At the r²SCAN level, L12 trinickel silicide shows a cell volume per atom of 10 A^3/atom.